{"compound": "GeSi3O8", "space_group": "P2/m", "system": "neutral O vacancy (site 4 of 4), 48-atom cell", "method": "GGA-PBE", "mean outward relaxation of the nearest neighbours around the defect [angstrom]": -0.012, "maximum host-atom displacement Δr_max [angstrom]": 0.097}
{"compound": "hexagonal PtBaSb", "space_group": "P-6m2", "system": "neutral Vac_{Sb} defect, 24-atom simulation cell", "method": "r²SCAN", "mean outward relaxation of the nearest neighbours around the defect [angstrom]": 0.200, "maximum host-atom displacement Δr_max [angstrom]": 0.200}